DFT results

Ba2Ca4Bi3F2 [I4/mmm], neutral H interstitial, 33-atom cell, from the pure elements; GGA-PBEsol; defect formation enthalpy ΔHf: -1.0 eV
zinc-blende InP [F-43m], Se substituting for In, 1 in 16; DFT-LDA (remark: doubtful); total spin magnetic moment of the cell: 0.484 Bohr magnetons; largest single-site spin moment (m_max): 0.066 Bohr magnetons
paramontroseite VO2 [Pnma]; PBEsol+DMFT; long-time d-shell moment in the paramagnet (maximum over sites): 0.704 Bohr magnetons; max. instantaneous d moment: 1.585 Bohr magnetons
NiCu2Al [I-4m2], (100) surface, 9.1 Å film; WC; vacuum work function: 4.6 eV
intermetallic LaCu6In6 [#12], Au_Cu (site 1 of 2), 1/12 substitution; HSE; density of states within about 0.4 eV of the Fermi energy: 0.215 states/eV per atom
barium hafnium zirconium oxide (Ba6Hf3ZrO14) [#38]; GGA-PBEsol; electron effective mass m*: 0.51 m_e
lanthanum indium germanide (La3InGe) [#69]; GGA-PBEsol (remark: without LO-TO splitting); highest optical phonon frequency at Γ: 171 cm-1
Hf3WAl8 [Cm], neutral Hf-on-Al antisite (site 1 of 4), 36-atom cell, from the pure elements; PET-OMat-S (machine-learned potential); defect formation enthalpy ΔHf: 1.0 eV
Ti2NbCN2 [I4mm], (110) surface, 4.3 Å film; HSE12+SOC; density of states within about 0.2 eV of the Fermi energy: 0.226 states/eV per atom
Pd3Ni3Ge2Si [#189]; N12 (remark: doubtful: it includes the strain energy of another functional's geometry); ΔEf: -0.7 eV/atom
InSe2, neutral In vacancy in a sheet, 24-atom cell, In-rich; GGA-PBEsol; defect formation enthalpy ΔHf: 3.2 eV
titanium rhodium nickel antimonide (Ti2RhNiSb2) [#160], (11-20) surface, 6.3 Å slab; DFT-LDA; density of states within about 0.2 eV of the Fermi energy: 0.696 states/eV per atom
cadmium mercury zinc selenide (CdHg2Zn2Se5) [#44]; GGA-PBEsol (remark: without LO-TO splitting); highest optical phonon frequency at Γ: 210 cm-1
intermetallic TiNbSn4 [#140], neutral V_Sn, periodic cell with 24 atoms; GGA-PBEsol; density of states within about 0.4 eV of the Fermi energy: 0.701 states/eV per atom
intermetallic Zr2ZnGa3 [#166], Hf_Zr, 1/8 substitution; HSE; substitution energy E_sub: 0.4 eV
Ag2HgSnS3Te [Cm]; GGA-PBEsol; a-axis length: 8.439 Å; lattice parameter b: 8.176 Å; length of lattice vector c: 7.268 Å; volumetric mass density: 6.104 g cm⁻³; average nearest-neighbor distance ⟨dNN⟩: 2.512 Å; β (conventional cell): 124.6 degrees
palladium gold telluride (Pd3AuTe8) [#12], neutral Au_Pd (site 2 of 2), relative to the pure elements, supercell of 36 atoms; SevenNet-l3i5 (machine-learned potential) (remark: doubtful: the cell, or its vacuum, may be too small for this result); defect formation enthalpy ΔHf: 0.7 eV
intermetallic LaY2Sc2 [#127]; vdW-DF3-opt1; density of states within about 0.2 eV of the Fermi energy: 1.600 states/eV per atom
Mg2Al2Se5 [P-3m1], Sn substituting for Al, 1 in 8; MACE-MPA-0+D3(BJ) (machine-learned potential); substitution energy E_sub: 1.7 eV
In4Ga4P3As5 [#156], neutral In_As (site 3 of 5), periodic cell with 48 atoms; HSE (remark: doubtful: the moment doesn't fit the electron count, so bands are partly filled on this k-mesh); calculated energy of the lowest unoccupied state relative to the highest occupied state: 0.000 eV; total spin magnetic moment of the cell: 1 Bohr magnetons; largest single-site spin moment (m_max): 0.160 Bohr magnetons
intermetallic Pt8CuAg3Ga4 [#71]; PET-OMAD-S (machine-learned potential); volume per atom: 15 A^3/atom
cesium manganese fluoride (CsMnF4) [#85]; PBEsol+DMFT; long-time d-shell moment in the paramagnet (maximum over sites): 3.924 Bohr magnetons; max. instantaneous d moment: 3.975 Bohr magnetons
intermetallic Hf2MoZn2 [#65], Ti_Mo, 1/7 substitution; N12 (remark: doubtful: it includes the strain energy of another functional's geometry); substitution energy E_sub: 0.0 eV
silver copper oxide (AgCuO2) [#14]; PBEsol+DMFT; calculated energy band gap: 0.0 eV
tantalum tin sulfide (TaSn3S8) [#10]; BEEF-vdW; density of states within about 0.4 eV of the Fermi energy: 0.175 states/eV per atom
intermetallic Ti4MoNi [#123]; mBEEF (remark: doubtful: it includes the strain energy of another functional's geometry); ΔEf: -0.1 eV/atom
intermetallic Pd2AgCuIn [#160]; GGA-PBEsol; density of states within about 0.4 eV of the Fermi energy: 0.523 states/eV per atom
barium lanthanum aluminum sulfide (BaLaAlS4) [#11]; r²SCAN+D3(BJ); calculated widest gap in the density of states around EF: 2.140 eV; calculated energy of the lowest unoccupied state relative to the highest occupied state: 2.140 eV
Bi2OS2 [Cmc21]; r²SCAN; ΔEf: -0.7 eV/atom
manganese cobalt selenide (MnCo3Se4) [#215], Cu_Mn, 1/4 substitution; optPBE-vdW; density of states within about 0.4 eV of the Fermi energy: 1.035 states/eV per atom
intermetallic V4CuAgGa2 [#6]; GGA-PBEsol; ΔEf: -0.1 eV/atom
molybdenum nitride (MoN) [#159], Na_Mo (site 1 of 2), 1/16 substitution; GGA-PBEsol; substitution energy E_sub: 1.6 eV